DFT results

Na₂LiAgAu₂C₆ (space group C2) by r²SCAN+D4 (remark: doubtful: it includes the strain energy of another functional's geometry) -> mixing energy relative to Na₂LiAg₃C₆ and Na₂LiAu₃C₆ in the R32 structure -1.925 meV per atom